We ran r²SCAN on Hf6Zr3N [Cmc21] and found that its shear modulus is 67 GPa and its Young's modulus is 169 GPa.
When Mg12Cu4Zn8Sn12N [P3m1] (ISPIN = 1) is calculated with r²SCAN, the V/N is 20.7 Å³/atom.
When YZrN2 [R-3m] is calculated with PBEsol, the shear modulus is 158 GPa and the Young's modulus is 382 GPa.
When La7LuTi8Sb8O48 [P312] is calculated with HSE06, the V/N is 13.4 Å³/atom.
When an interstitial Be atom in AlRuO4 [P21/c] is calculated with r²SCAN, the relaxation volume Ω_rel of an interstitial beryllium atom is 4.3 Å³ and the total magnetic moment of the cell with one extra Be atom relative to the pristine cell is 0.00 μ_B.
We ran r2SCAN+rVV10 on BiScS2 [P21/m] and found that its calculated E_gap is 0.00 eV.
We ran PBEsol on Ca3Al2As4 [C2/c] and found that its V/N is 23.6 Å³/atom.
When Sc on Cu's site in Cu3PSe2S2 [Pmn21] is calculated with r2SCAN, against HSE06's band edges, the donor ionisation energy (EC − ED) is 1.02 eV, the acceptor ionisation energy (EA − EV) is 1.25 eV and the deepest defect level measured from the nearest band edge is 0.55 eV.
When a (001) slab of Ta3AlN [Cmcm] is calculated with r²SCAN, the E_surf is 2.30 J m⁻².
We ran r²SCAN on a (301) slab of Co4Pd5 [I4/mmm] and found that its Ead (intact H2O, r2SCAN) is -0.57 eV.
We ran r2SCAN+rVV10 on Zr3Sb [I-4] and found that its V/N is 23.0 Å³/atom.
When Zn5Se4S [I-4m2] is calculated with r²SCAN, the donor level depth EC − ED (hydrogenic model) is 23.2 meV, the donor Bohr radius is 33.2 angstrom and the static permittivity εs in the screened Coulomb potential of a point charge is 9.3.